formula, case, theory, remark, result
reaction [ScF5(H2O)]²⁻ + F⁻ ⇌ [ScF6]³⁻ + H2O in aqueous solution, -, ωB97M-V/SMD//B3LYP-D4 with 12 explicit outer waters, this method missed its lab check; the method's mean absolute error on like measurements is 1.8 log units, log stability constant (log₁₀ K) at 25 °C -2.4; Δ_rG° at 25 °C 13.6 kJ/mol
the aqueous equilibrium [Fe(H2O)6]³⁺ + F⁻ ⇌ [FeF(H2O)5]²⁺ + H2O, -, r2SCAN-D4/SMD//B3LYP-D4 with no outer waters, the same calculation in ωB97M-V/SMD missed its lab check; the method's mean absolute error on like measurements is 8.8 log units, log stability constant (log₁₀ K) at 25 °C 27.1
aqueous-phase ligand exchange [Fe(H2O)6]²⁺ + H3SiO4⁻ → [Fe(H3SiO4)(H2O)5]⁺ + H2O, "ligand, in any protonation state: silicate", LC-ωPBE-D3(BJ)/SMD//B3LYP-D4 with no outer waters, the same calculation in ωB97M-V/SMD missed its lab check; the method's mean absolute error on like measurements is 8.8 log units, log stability constant (log₁₀ K) at 25 °C 10.8
the aqueous equilibrium [Ni(H2O)6]²⁺ + S2O3²⁻ ⇌ [Ni(S2O3)(H2O)5] + H2O, "ligand, in any protonation state: thiosulfate", PBE0-D3(BJ)/SMD//B3LYP-D4 with 12 explicit outer waters, the same calculation in ωB97M-V/SMD missed its lab check; the method's mean absolute error on like measurements is 2.2 log units, log stability constant (log₁₀ K) at 25 °C 7.2
[Cu(NH2OH)(H2O)5]²⁺ + NH2OH ⇌ [Cu(NH2OH)2(H2O)4]²⁺ + H2O in water, "ligand, in any protonation state: hydroxylamine", r2SCAN-D4/SMD//B3LYP-D4 with 12 explicit outer waters, the same calculation in ωB97M-V/SMD missed its lab check; the method's mean absolute error on like measurements is 1.9 log units, log stability constant (log₁₀ K) at 25 °C 4.0
binding of Cl⁻ to [Fe(H2O)6]²⁺ in aqueous solution to form [FeCl(H2O)5]⁺ and H2O, -, LC-ωPBE-D3(BJ)/SMD//B3LYP-D4 with no outer waters, the same calculation in ωB97M-V/SMD missed its lab check; the method's mean absolute error on like measurements is 8.8 log units, log stability constant (log₁₀ K) at 25 °C 8.3
the aqueous equilibrium [Ni(H2O)6]²⁺ + NO2⁻ ⇌ [Ni(NO2)(H2O)4]⁺ + 2 H2O, "ligand, in any protonation state: nitrite", r2SCAN-D4/SMD//B3LYP-D4 with no outer waters, the same calculation in ωB97M-V/SMD missed its lab check; the method's mean absolute error on like measurements is 8.8 log units, log stability constant (log₁₀ K) at 25 °C 5.9
binding of SO4²⁻ to [Mn(H2O)6]²⁺ yielding [Mn(SO4)(H2O)5] + H2O in aqueous solution, "ligand, in any protonation state: sulfate", ωB97M-V/SMD//B3LYP-D4 with 12 explicit outer waters, this method missed its lab check; the method's mean absolute error on like measurements is 1.8 log units, log stability constant (log₁₀ K) at 25 °C 3.6; Δ_rG° at 25 °C -20.7 kJ/mol
aqueous-phase ligand substitution [Ba(H2O)9]²⁺ + HPO4²⁻ → [Ba(HPO4)(H2O)7] + 2 H2O, "ligand, in any protonation state: phosphate", r2SCAN-D4/SMD//B3LYP-D4 with 12 explicit outer waters, the same calculation in ωB97M-V/SMD missed its lab check; the method's mean absolute error on like measurements is 1.9 log units, log stability constant (log₁₀ K) at 25 °C -1.1
reaction [Cu(C2H3N3)(H2O)2]⁺ + C2H3N3 ⇌ [Cu(C2H3N3)2]⁺ + 2 H2O in water, "ligand, in any protonation state: 1,2,4-triazole", PBE0-D3(BJ)/SMD//B3LYP-D4 with no outer waters, the same calculation in ωB97M-V/SMD missed its lab check; the method's mean absolute error on like measurements is 8.8 log units, log stability constant (log₁₀ K) at 25 °C 5.6
formation of [Fe(C2H3N3)(OH)(H2O)4]²⁺ from [Fe(H2O)6]³⁺ and C2H2N3⁻ in aqueous solution with release of H2O, "ligand, in any protonation state: 1,2,4-triazole", LC-ωPBE-D3(BJ)/SMD//B3LYP-D4 with no outer waters, the same calculation in ωB97M-V/SMD missed its lab check; the method's mean absolute error on like measurements is 8.8 log units, log stability constant (log₁₀ K) at 25 °C 25.9
[La(H2O)9]³⁺(aq) + HO2⁻(aq) ⇌ [La(HO2)(H2O)7]²⁺(aq) + 2 H2O, "ligand, in any protonation state: peroxide", r2SCAN-D4/SMD//B3LYP-D4 with no outer waters, the same calculation in ωB97M-V/SMD missed its lab check; the method's mean absolute error on like measurements is 8.8 log units, log stability constant (log₁₀ K) at 25 °C 11.6
[Fe(H2O)6]²⁺ + C2H3N3 ⇌ [Fe(C2H3N3)(H2O)5]²⁺ + H2O in water, "ligand, in any protonation state: 1,2,4-triazole", LC-ωPBE-D3(BJ)/SMD//B3LYP-D4 with no outer waters, the same calculation in ωB97M-V/SMD missed its lab check; the method's mean absolute error on like measurements is 8.8 log units, log stability constant (log₁₀ K) at 25 °C 2.7
[Bi(H2O)8]³⁺(aq) + HO2⁻(aq) ⇌ [Bi(H2O2)(OH)(H2O)4]²⁺(aq) + 3 H2O, "ligand, in any protonation state: peroxide", ωB97M-V/SMD//B3LYP-D4 with 12 explicit outer waters, this method missed its lab check; the method's mean absolute error on like measurements is 1.8 log units, log stability constant (log₁₀ K) at 25 °C 6.6; Δ_rG° at 25 °C -37.7 kJ/mol
aqueous complexation reaction [Au(H2O)4]³⁺ + SO4²⁻ = [Au(HSO4)(OH)(H2O)2]⁺ + H2O, "ligand, in any protonation state: sulfate", r2SCAN-D4/SMD//B3LYP-D4 with no outer waters, the same calculation in ωB97M-V/SMD missed its lab check; the method's mean absolute error on like measurements is 8.8 log units, log stability constant (log₁₀ K) at 25 °C 32.9
stepwise complex formation [IrCl4(H2O)2]⁻ + Cl⁻ ⇌ [IrCl5(H2O)]²⁻ + H2O in water, -, ωB97M-V/SMD//B3LYP-D4 with 12 explicit outer waters plus a DLPNO-CCSD(T) correction found without them, the same calculation in ωB97M-V/SMD missed its lab check; the method's mean absolute error on like measurements is 2.3 log units, log stability constant (log₁₀ K) at 25 °C -0.9
formation of [Fe(C3H4N2)(OH)(H2O)4]²⁺ from [Fe(H2O)6]³⁺ and C3H3N2⁻ in aqueous solution with release of H2O, "ligand, in any protonation state: pyrazole", r2SCAN-D4/SMD//B3LYP-D4 with 12 explicit outer waters, the same calculation in ωB97M-V/SMD missed its lab check; the method's mean absolute error on like measurements is 1.9 log units, log stability constant (log₁₀ K) at 25 °C 12.6
the aqueous equilibrium [Sn(H2O)5]²⁺ + F⁻ ⇌ [SnF(H2O)3]⁺ + 2 H2O, -, ωB97M-V/SMD//B3LYP-D4 with no outer waters, this method missed its lab check; the method's mean absolute error on like measurements is 8.1 log units, log stability constant (log₁₀ K) at 25 °C 22.5; Δ_rG° at 25 °C -128.3 kJ/mol
formation of [Ru(N2H4)(H2O)5]³⁺ from [Ru(H2O)6]³⁺ and N2H4 in water with loss of H2O, "ligand, in any protonation state: hydrazine", ωB97M-V/C-PCM//B3LYP-D4 with no outer waters, the same calculation in ωB97M-V/SMD missed its lab check, log stability constant (log₁₀ K) at 25 °C 16.4
binding of SO3²⁻ to [Ni(H2O)6]²⁺ yielding [Ni(SO3)(H2O)5] + H2O in aqueous solution, "ligand, in any protonation state: sulfite", LC-ωPBE-D3(BJ)/SMD//B3LYP-D4 with no outer waters, the same calculation in ωB97M-V/SMD missed its lab check; the method's mean absolute error on like measurements is 8.8 log units, log stability constant (log₁₀ K) at 25 °C 17.0
aqueous-phase ligand exchange [Fe(H2O)6]²⁺ + CH2N5⁻ → [Fe(CH2N5)(H2O)5]⁺ + H2O, "ligand, in any protonation state: 5-aminotetrazolate", ωB97M-V/SMD//B3LYP-D4 with no outer waters, this method missed its lab check; the method's mean absolute error on like measurements is 8.1 log units, log stability constant (log₁₀ K) at 25 °C 4.2; Δ_rG° at 25 °C -23.8 kJ/mol
the aqueous equilibrium [In(H2O)6]³⁺ + C3H6NO3⁻ ⇌ [In(C3H6NO3)(H2O)4]²⁺ + 2 H2O, "ligand, in any protonation state: L-serinate", PBE0-D3(BJ)/SMD//B3LYP-D4 with no outer waters, the same calculation in ωB97M-V/SMD missed its lab check; the method's mean absolute error on like measurements is 8.8 log units, log stability constant (log₁₀ K) at 25 °C 20.2
complex-formation equilibrium Cu(H2O)4⁺ + C4H5NO4²⁻ = Cu(C4H5NO4)(H2O)⁻ + 3 H2O in aqueous medium, "ligand, in any protonation state: iminodiacetate", r2SCAN-D4/SMD//B3LYP-D4 with no outer waters, the same calculation in ωB97M-V/SMD missed its lab check; the method's mean absolute error on like measurements is 8.8 log units, log stability constant (log₁₀ K) at 25 °C 13.5
the aqueous equilibrium [Ag(H2O)4]⁺ + C5H7O2⁻ ⇌ [Ag(C5H7O2)(H2O)2] + 2 H2O, "ligand, in any protonation state: acetylacetonate", ωB97M-V/SMD//B3LYP-D4 with 12 explicit outer waters, this method missed its lab check; the method's mean absolute error on like measurements is 1.8 log units, log stability constant (log₁₀ K) at 25 °C 2.2; Δ_rG° at 25 °C -12.6 kJ/mol